[LAK on r2SCAN geometries] amorphous InGaZnO₄ (a-InGaZnO₄), O atom (neighbours Ga at 1.84 Å (which has 4 O), Zn at 1.92 Å (3 O), Zn at 1.94 Å (5 O); 2.42 Å from the defect) at interstitial H (charge 0; as H on metal; nearest metals Zn at 1.7 Å, Zn at 2.0 Å, Ga at 2.7 Å, Zn at 2.9 Å and In at 3.2 Å) (remark: a learned potential made the glass; this form is never the stable one in HSE06): one-third of the trace of the ¹⁷O hyperfine tensor = -38.4 MHz, smallest-magnitude principal value of the ¹⁷O hyperfine tensor = -13.4 MHz, ¹⁷O hyperfine principal value (intermediate in magnitude) = -13.6 MHz, ¹⁷O hyperfine principal value (largest in magnitude) = -88.2 MHz